When PbZrF6 (Cmme, no. 67) is calculated with DFT-r2SCAN, the density is 6.07 g/cm³, the energy above competing phases is -10 meV/atom and the cohesive energy is 5.25 eV/atom. As measured, it has a density of 5.9 g/cm³.